| crystal | space group | system | theory | remark | result |
|---|---|---|---|---|---|
| NaBaAsS3 | P-3, No. 147 | - | a learned potential, on a structure that the potential relaxed and DFT didn't | - | MLIP-relaxed volume (no DFT relaxation) 25.79 A^3/atom; MLIP formation energy (MLIP-relaxed structure, no DFT relaxation) -1.318 eV per atom; energy relative to competing phases from a machine-learning potential, on a geometry optimized with the potential but not with DFT 12 meV/atom |
| (0 0 1) CsLi3Mg3Bi2Se2 surface | I-4m2, No. 119 | - | r2SCAN+rVV10 | - | ionization potential (IP) 1.96 eV |
| (1 0 0) SrCu4Sn2 surface | I4/mcm, No. 140 | - | DFT-r2SCAN | - | workfunction 2.97 eV |
| V3NiB5 | Cmcm, No. 63 | - | DFT-r2SCAN | - | crystal density 5.86 g cm⁻³; E_hull (compound itself excluded from the hull) 64 meV/atom; cohesive energy E_c 6.21 eV per atom; DOS at the Fermi level 0.45 per eV per atom |
| ScHf2Ir2PtSnBiTe | Imm2, No. 44 | - | Meep, on r2SCAN with the gap of HSE06 | a lower bound | extinction ratio of the wire grid at 365 nm 67.6 dB |
| BaLa2ZnTe5 | I4/mcm | temperature: 300 | DFT-r2SCAN | - | c-axis lattice thermal conductivity at 300 K from the Boltzmann transport equation with r2SCAN 0.35 W/m·K |
| Ba4ScSnSb2O12 | R-3m | - | DFT-PBEsol | - | calculated energy gap 0.00 eV |
| YAlTeO6 | P312 | - | a learned potential, quasi-harmonic to first order, on a structure that the potential relaxed and DFT didn't | - | average linear thermal expansion coefficient at 300 K (machine-learning potential) 4.3 ppm/°C; mean linear thermal expansion coefficient from 300 to 1000 K predicted by a machine-learning potential 5.7 ppm/°C; Grüneisen parameter γ at 300 K (MLIP) 0.87; thermal pressure coefficient at 300 K from a machine-learning potential 2.12 MPa/K; MLIP-predicted coefficient of thermal expansion α_a at 300 K 4.3 ppm/°C; linear thermal expansion coefficient along the b axis at 300 K from a machine-learned potential 4.3 ppm/°C |